formula & symmetry & case & method & remark & result \\
\hline
Ge2SSe & P21/m, #11 & - & rev-vdW-DF2 & - & ΔEf -0.31 eV atom⁻¹ \\
Ga3Al2P2As3 & R3m & (11-20) surface, 6.0 Å film & PET-OMat-S (machine-learned potential) & - & surface energy σ 0.70 J/m² \\
Sn3SiC4 & P-43m, #215 & - & PBEsol & doubtful: it includes the strain energy of another functional's geometry & ΔEf 0.57 eV atom⁻¹ \\
TiTaCN & R3m, #160 & neutral nitrogen vacancy defect, 28-atom simulation cell, with respect to the elemental phases & PBEsol & - & defect formation energy 2.23 eV \\
Rb2KScH6(110) & Fm-3m, #225 & d_slab = 13.0 Å & PBEsol & - & conduction band minimum below the vacuum level 2.05 eV \\
Fe2TeSO8F2 & C2, #5 & neutral oxygen vacancy defect (site 3 of 4), simulation box of 28 atoms & HSE06 & - & calculated max. energy gap near EF 2.525 eV; calculated energy gap between occupied and unoccupied states 2.525 eV; total magnetization of the cell 0.000 μB; largest single-site spin moment (m_max) 4.050 μB \\
Cd2STe & P-4m2, #115 & - & PET-OMat-S+D3(BJ) (machine-learned potential) & - & isotropic shear modulus μ (Hill approximation) 13.24 GPa; Young's modulus (Voigt–Reuss–Hill average) 36.37 GPa; elastic modulus C11 74.15 GPa; elastic modulus C12 30.47 GPa; elastic modulus C13 41.28 GPa; elastic modulus C33 57.63 GPa \\
Mo4SSe3Te4 & P3m1, #156 & arsenic dopant on a tellurium site (site 4 of 4), 1/12 substitution & LDA & - & calculated energy gap between occupied and unoccupied states 0.000 eV \\
CaMgO4(001) & P21/c, #14 & d_slab = 5.2 Å & LDA & - & conduction band minimum below the vacuum level 1.89 eV \\
Cu2O & Pn-3m & F substituting for O, 1 in 8 & PBE & - & unit cell dimension a 4.339 angstrom; average distance from the dopant site to its 4 nearest neighbors 2.034 angstrom; change in cell volume per atom 2.878 % \\
Hf2PbSi3N8 & Pm & - & PBE & - & volume per atom 13.7 A^3/atom \\
InAlGaSbAs2 & C2 & - & PET-OMAD-S+D3(BJ) (machine-learned potential) & - & isotropic shear modulus μ (Hill approximation) 25.94 GPa; Young's modulus (Voigt–Reuss–Hill average) 68.04 GPa; frequency of the highest optical mode at Γ in the computed cell 340.8 cm⁻¹; mixing enthalpy with respect to Imm2 InAl2SbAs2 and Imm2 InGa2SbAs2 2.093 meV per atom; VRH Poisson's ratio 0.311; calculated Vickers hardness (empirical relation) 3.918 GPa \\